DFT results

bare TiN(100) surface, reaction [C2H5O]* + HfCl4 → Cl* + [C2H5O]HfCl3 at a full inhibitor layer of ethanol (bound by EtOH → C2H5O* + ½ H2; 6.7 per nm²), less one molecule per cell,, A = 1.78 nm² per cell by rev-vdW-DF2//r2SCAN+rVV10 (remark: not checked against measurements; in the adsorbed product the ligand only bridges to the surface) -> reaction energy (from the separated reactants to the adsorbed products) -1.04 eV
InAs (space group F-43m) doped with 2.8×10²⁰ cm⁻³ Cd occupying 1.56% of the In sublattice, periodic dopant array, charge state q = 0, cell fixed to the undoped r2SCAN+rVV10 lattice, no SOC by r2SCAN meta-GGA (remark: the same calculation in HSE06 missed its lab check) -> theoretical change in the band gap on doping (between the host-like band edges) -0.009 eV
OH-terminated α-cristobalite SiO<sub>2</sub>(101) bearing 4.9 single Si–OH groups per square nanometer, surface O atom (bonded to Si, and to B of the adsorbate; 0.3 Å below the adsorbate-free surface's top heavy atom) beside the adsorbed product of the step O-H* + BCl3 → O-BCl2* + HCl, at a coverage of 0.61/nm² by HSE06 ΔSCF on r2SCAN+rVV10 geometries (remark: its lab check passed, but had no case like this; the product may have lower forms) -> core-level O 1s binding energy (from the vacuum level of the adsorbate-free surface, calibrated to one measured line) 538.65 eV, core-level O 1s binding-energy shift (relative to the substrate's own line) 0.70 eV
cyclo[C(CH<sub>2</sub>CH<sub>3</sub>)(O)CCHCHCHCH]* + O* → cyclo[C(CH<sub>2</sub>CH<sub>3</sub>)(O)CCCHCHCH]* + OH* on Mo(321) by harmonic transition-state theory on rev-vdW-DF2 (remark: this method missed its lab check on barriers) -> log10 of the forward rate constant in s⁻¹ (200 °C, per site at unit coverages) 1.6, log10 of the forward rate constant in s⁻¹ (300 °C, per site at unit coverages) 3.7, log10 of the forward rate constant in s⁻¹ (400 °C, per site at unit coverages) 5.3, log10 of the backward rate constant in s⁻¹ (300 °C, per site at unit coverages) 3.1
Si (space group Fd-3m, cubic), Si-site As impurity at the Frank partial bounding an extrinsic stacking fault, Burgers vector 1/3⟨111⟩, line along ⟨110⟩, fault plane (111), core structure: 5/7 ring, with every atom fourfold, one defect per 15.4 Å of line by r2SCAN meta-GGA (remark: this method missed its lab check) -> binding energy to the dislocation (positive if they attract, charge +1) 0.32 eV
Ru<sub>2</sub>Al<sub>3</sub> (space group I4/mmm, tetragonal), Ru<sub>Al</sub> defect, aluminum site, Wyckoff 2a by r2SCAN + defect scattering theory (remark: not checked against measurements) -> residual resistivity in the dilute limit (averaged over directions) 54.1 μΩ cm per at.%, residual resistivity in the dilute limit (along a) 42.4 μΩ cm per at.%, residual resistivity in the dilute limit (along c) 77.6 μΩ cm per at.%
4H-SiC (space group P6<sub>3</sub>mc, hexagonal), Sb<sub>Si</sub> defect, Wyckoff 2b site with 4 C neighbours, mean distance 1.89 Å, under the most favourable growth conditions, Δμ_Sb = 0 eV and Δμ_Si = -0.59 eV relative to the elemental phases by r2SCAN with HSE06 band edges (remark: not checked against measurements) -> formation energy with Fermi level at valence band top (charge +1) 1.48 eV, formation energy with Fermi level in mid gap 3.05 eV
Ni substituting for Si at the coincidence interface of Pnma NiSi(010) with Ta-terminated WC-type TaN(0001), antisite areal density 1/1.42 nm⁻², 5:19 coincidence-site supercell, twisted by 7.4°, with 3.5% and -3% strain on TaN by RPBE (remark: not checked against measurements; an idealized interface, with no sites tried inside the TaN) -> segregation energy from a substitutional site in bulk NiSi (negative if bound) (most stable site) -1.65 eV
gaseous IrClBr2, name: dibromochloroiridium by ωB97X-D3(BJ) -> zero-point energy 0.077 eV
bare Ru(0001) slab, bis(ethylcyclopentadienyl)ruthenium adsorbed on a full inhibitor layer of diethyl sulfide (bound by Et2S → C2H5S* + C2H5*; 2.5 per nm²), less one molecule per cell,, A = 1.57 nm² per cell by rev-vdW-DF2//r2SCAN+rVV10 (remark: not checked against measurements; the inhibitors move aside, over an unknown barrier) -> molecular adsorption energy (negative if bound) -0.68 eV
TiSi2 (space group Fddd), He trapped at a vacancy of Ti by r2SCAN+rVV10 on rescaled r2SCAN geometries (remark: not checked against measurements) -> log10 of the vacancies per host atom needed to trap half of the He (100 °C) -37.3, log10 of the vacancies per host atom needed to trap half of the He (400 °C) -20.5, log10 of the vacancies per host atom needed to trap half of the He (800 °C) -12.7
V_O in amorphous Ga-Zn-O (Ga:Zn = 1:1 at. ratio), model 6 (162 atoms/cell), Fermi level at E<sub>C</sub>, reservoir ½O<sub>2</sub> by r2SCAN meta-GGA (remark: a learned potential made the glass; not checked against measurements) -> formation energy at the most stable site (charge +2) 3.06 eV, formation energy at the most stable site (charge 0) 2.97 eV
α-Al2O3 (space group R-3c), Bi on Al's site, neutral by r2SCAN meta-GGA -> distance from Bi to O (the 3 nearest O) 2.14 Å, stretching force constant between Bi and O (the 3 nearest O) 12.8 eV/Å², distance from Bi to O (the 4th to 6th nearest O) 2.34 Å, stretching force constant between Bi and O (the 4th to 6th nearest O) 3.5 eV/Å²
splitting of the silicon–hydrogen bond of Si(SiH<sub>3</sub>)(SnH<sub>3</sub>)(OH)–H (a cluster mimicking SiGeSn) by HF dissolved in water, 3 added explicit waters, c(etchant) = 1 mol/L, along the associative path by ωB97M-V/SMD//B3LYP-D4 (remark: this method missed its lab check) -> Gibbs energy barrier at 25 °C (largest rise from the reactants or any minimum reached first) 67.4 kJ/mol, log10 of the Eyring rate per bond in s⁻¹ (25 °C, 1 mol/L of etchant) 1.0, log10 of the second-order Eyring rate constant per bond in L mol⁻¹ s⁻¹ (25 °C, dilute limit) 1.0
YF<sub>3</sub>(010) surface, ligand transfer F* + SiHCl(CH3)2 → Cl* + SiHF(CH3)2, which hands Cl to a top Y atom (originally bonded to 8 F), surface area of 1.66 nm² per cell by transition-state theory on ωB97M-V//r2SCAN+rVV10 (remark: r2SCAN+rVV10 missed its lab check on barriers) -> log10 of the rate of crossing the barrier in s⁻¹ (from the gas at 1 Torr, per free site, 150 °C) -2.3, log10 of the rate of crossing the barrier in s⁻¹ (from the gas at 1 Torr, per free site, 250 °C) -1.8, log10 of the rate of crossing the barrier in s⁻¹ (from the gas at 1 Torr, per free site, 350 °C) -1.5, log10 of the rate constant of crossing the barrier in s⁻¹ (from the adsorbed state, 150 °C) 2.9, log10 of the rate constant of crossing the barrier in s⁻¹ (from the adsorbed state, 250 °C) 4.6, log10 of the rate constant of crossing the barrier in s⁻¹ (from the adsorbed state, 350 °C) 5.8
a-In–Ga–Zn–O with cation ratio In:Ga:Zn = 2:1:1, O atom (bonded to 1 In, 1 Ga and 2 Zn; 3.05 Å from the defect) at an O vacancy holding one H (charge +1; as H on metal; the missing O was bonded to 2 In and 2 Zn; nearest metals Zn at 2.0 Å, In at 2.2 Å, In at 2.2 Å, Zn at 2.5 Å and Zn at 3.5 Å) by LAK on r2SCAN geometries (remark: such values missed their lab check; a learned potential made the glass) -> quadrupole coupling C_Q of ¹⁷O -1.01 MHz
Rh(cyclo[CCH2CH2CHCHCH2CH2CH])Cp adsorbed on Rh(211) by RPBE//rev-vdW-DF2 (remark: the same calculation in rev-vdW-DF2 missed its lab check; some starts fell apart, so it may be short-lived) -> formation energy (against Rh(s), CH4(g) and H2(g)) 14.64 eV
gas-phase dissociative electron attachment e⁻ + CuH(acac) → CuH⁻ + acac, acac: acetylacetonato by PBE0-D3(BJ)//ωB97X-D3(BJ) (remark: not checked against measurements) -> thermochemical threshold energy at 0 K 2.16 eV
ZnCl<sub>2</sub>(ads) on clean Cu(111), undissociated, 1.14 molecules/nm² by r2SCAN+rVV10 (remark: this method missed its lab check; at best metastable, as a reacted form is lower in r2SCAN+rVV10) -> adsorption energy (negative if bound) -1.66 eV
bare Mo(110) compared with AlN(0001) terminated on its top Al atoms by NH<sub>2</sub> (three sites in four) and NH<sub>3</sub> (one site in four), initial uptake of MoCl5 after the inhibitor bis(dimethylamino)dimethylsilane (100 Pa; a full layer wherever it stays), precursor partial pressure 10 Pa by transition-state theory on optB88-vdW//r2SCAN+rVV10 (no better than guessing on published processes) (remark: r2SCAN+rVV10 missed its lab check on sticking probabilities; first steps on ideal surfaces, not a film's selectivity; this approach missed its lab check on selectivity; uptake on AlN may be too low; uptake on Mo(110) is rough) -> log10 of the uptake rate on Mo(110) over that on AlN (250 °C) 2.9, log10 of the uptake rate on Mo(110) over that on AlN (400 °C) 3.4, log10 of the uptake rate on Mo(110) over that on AlN (550 °C) 3.6
substitutional N (Si site, 2.6 Å deep) in Si-terminated RhSi(011) (MnP prototype), axis convention b < a < c, N relaxes away from the substitutional site by rev-vdW-DF2 (remark: a whole plane shifted sideways, so it may depend on the slab's size) -> height of N above the clean surface's top atoms -2.40 Å, displacement of N from the lattice site 0.88 Å, distance from N to the nearest Rh 1.96 Å, Bader charge of N -0.73 e, largest displacement of a host atom 1.06 Å
interstitial C in the Σ5 (210)[001] symmetric tilt GB of CaF2-structured NiSi<sub>2</sub>, best interstitial site found, one segregated atom per 1.30 nm² of boundary plane by r2SCAN meta-GGA (remark: not checked against measurements) -> segregation energy from an interstitial site in bulk NiSi2 (negative if bound) -2.89 eV
gas-phase dissociation B(NMe2) → B + NMe2 by PBE0-D3(BJ)//ωB97X-D3(BJ) (remark: not checked against measurements) -> bond dissociation energy at 0 K 5.10 eV
amorphous InGaZnO4 of low density (5.24 g/cm³), Zn atom (bonded to 4 O; 3.24 Å from the defect) at an O vacancy holding one H (charge +1; as H on metal; the missing O was bonded to 1 In, 1 Ga and 1 Zn; nearest metals Ga at 1.5 Å, Zn at 2.4 Å, In at 3.3 Å, Zn at 3.4 Å and Zn at 3.4 Å) by r2SCAN meta-GGA (remark: such values missed their lab check; a learned potential made the glass) -> quadrupole coupling C_Q of ⁶⁷Zn 28.1 MHz, field-gradient asymmetry η 0.40